rhombohedral MoS2, K_Mo | r²SCAN+rVV10 | distance from the K atom to its nearest neighbour, S (charge 0): 2.61 Å | displacement of the K atom from the lattice site (charge 0): 0.89 Å | distance from the K atom to its nearest neighbour, S (charge -2): 2.66 Å | displacement of the K atom from the lattice site (charge -2): 0.21 Å | distance from the K atom to its nearest neighbour, S (charge -3): 2.67 Å | displacement of the K atom from the lattice site (charge -3): 0.03 Å
substitutional indium on an titanium site in a-TiB2, unweighted average over sites | RPBE on r²SCAN geometries (remark: not checked against measurements; a learned potential made the glass; some hops differ from the host atom's; sites were chosen for an easy hop of the host's atom) | binding energy to a neighbouring Ti vacancy (positive if they attract): 0.39 eV | activation energy of the vacancy hop relative to Ti's own (barrier difference less binding): -1.32 eV
CH3CHO adsorbed on the Al/Ru-terminated RuAl(110) surface | detailed balance with unit sticking on optB88-vdW//rev-vdW-DF2 (remark: the same calculation in rev-vdW-DF2 missed its lab check on binding energies) | log10 of the desorption rate constant in s⁻¹ (200 °C): 2.2 | log10 of the desorption rate constant in s⁻¹ (300 °C): 4.9 | log10 of the desorption rate constant in s⁻¹ (400 °C): 6.8
GaN, nearest-neighbor Li_i–Li_Ga pair, charge 0, spin 1/2, about Cs symmetry, nucleus: Ga with 4 N at 1.94 to 1.95 Å, 4.36 Å from the atom with the most spin, mean of 2 alike | PBEsol on HSE06 geometries | quadrupole coupling eQVzz/h of ⁶⁹Ga: 2.68 MHz | net spin on the atom (in its Voronoi cell): 0.001 electrons
rutile SnO2, nearest-neighbor Al_Sn–Al_Sn pair, charge 0, spin 1, about C1 symmetry, nucleus: Sn with 6 O at 2.02 to 2.23 Å, 3.74 Å from the atom with the most spin | HSE06 (remark: the isotropic part lacks core polarization) | principal ¹¹⁹Sn hyperfine value (smallest in size): 45.4 MHz | principal ¹¹⁹Sn hyperfine value (middle in size): 48.0 MHz | principal ¹¹⁹Sn hyperfine value (largest in size): 55.4 MHz
hydroxylated (-111) surface of monoclinic ZrO2 with 4.5 bridging OH groups per nm², Co atom (bonded to 5 C and Co; one of 2 alike) of intact adsorbed dicobalt hexacarbonyl tert-butylacetylene, θ = 0.75 nm⁻² | HSE06 ΔSCF on r²SCAN+rVV10 geometries (remark: its lab check passed, but had no case like this; its calibration, in a metal, may not carry over; at best metastable, as a reacted form is lower; less sure, as electrons probably drifted into a level that the hole pulls down; less sure for a transition metal in a compound) | core-level Co 2p3/2 binding energy (from the vacuum level of the adsorbate-free surface, calibrated to one measured line): 786.05 eV
elementary step HCOOH* → CHOH* + O* on CH2CHCH2-covered Ir(111) with 2.9 preadsorbed CH2CHCH2 per nm², slab area 1.03 × 10⁻¹⁴ cm² per cell | r²SCAN+rVV10//rev-vdW-DF2 (remark: the same calculation in rev-vdW-DF2 missed its lab check on clean surfaces' barriers; any barrier to entering the layer is left out) | energy of the transition state relative to the gas-phase reactant: 0.08 eV
gas-phase reaction AuMe3(NCMe) → AuMe3 + MeCN, NCMe: acetonitrile | a collision-limit estimate on r²SCAN-D4//PBE0-D3(BJ) (remark: not checked against measurements) | log10 of an upper bound on the high-pressure rate constant in s⁻¹ (200 °C): 8.1 | log10 of an upper bound on the high-pressure rate constant in s⁻¹ (300 °C): 9.8 | log10 of an upper bound on the high-pressure rate constant in s⁻¹ (400 °C): 10.9